B2AsP in Cm by optB86b-vdW -> excess enthalpy over a mechanical mixture of P63mc BAs and P63mc BP 16.60 meV per atom
B4AsP3 in Cm by RPA@r2SCAN -> excess enthalpy over a mechanical mixture of P63mc BAs and P63mc BP 15.03 meV per atom